Computed values

## ScHf₂B₆ in P6/mmm
DFT-HSE06 results
calculated band gap: 0.00 eV

## In₇SnPb in P312
DFT (LDA) results
formation energy: 0.01 eV/atom

## CaMgTe2 in R-3m
DFT-PBEsol results
elastic constant C13: 29.55 GPa
elastic constant C33: 77.44 GPa
elastic constant C44: 30.33 GPa
Poisson's ratio (Hill average): 0.251
longitudinal speed of sound in a polycrystal: 4.165 km/s
transverse speed of sound in a polycrystal: 2.401 km/s

## PtPdCoNi₃ in R3m
EAM (force field) results
bulk modulus: 201 GPa

## K₂PdO₃ in C2/m
DFT-HSE06 results
calculated smallest direct gap: 2.269 eV

## LiAlSe2 in P-4m2
rVV10 results
remark: without LO-TO splitting
highest zone-center phonon: 429 cm-1

## Sn3Si2Ge in Imm2, -0.5% biaxial strain in the (001) plane
PBE0-1/3 results
remark: without LO-TO splitting
highest zone-center phonon: 405 cm-1

## MoRu₂ in I4/mmm
optB88-vdW results
density of states within about 0.2 eV of the Fermi level: 1.293 states/eV per atom
mean Fermi velocity: 4.289 10⁵ m/s

## Ca₂CdWO₆ in R3
DFT-HSE06 results
calculated smallest direct gap: 4.810 eV
shear modulus (Hill average): 44.51 GPa
Young's modulus (Hill average): 117.8 GPa
elastic constant C11: 215.3 GPa
elastic constant C12: 110.0 GPa
elastic constant C13: 65.08 GPa

## OsOBr₂ in Immm
DFT (LDA) results
calculated band gap: 0.00 eV

## AlSc2In in Pmmm
DFT-r2SCAN results
volume: 20.8 Å³/atom

## Ba₂SF₂ in P3̄m1
vdW-DF-C09 results
lowest optical phonon at the zone centre (negative if imaginary): 78.01 cm⁻¹

## SrCuBi in I41md
HISS results
remark: doubtful
calculated smallest direct gap: 0.536 eV

## GeSi₄C₅ in I4̄m2, lattice fixed to that of SnSi₄C₅
DFT-r2SCAN results
mean distance to the nearest neighbour: 1.938 Å
mean distance from the Ge site to its 4 nearest neighbours: 1.998 Å

## TiAg2Sb in P4/mmm
DFT-r2SCAN results
volume: 18.6 Å³/atom

## ScTiB₄ in Immm
DFT (LDA) results
density of states within about 0.2 eV of the Fermi level: 0.236 states/eV per atom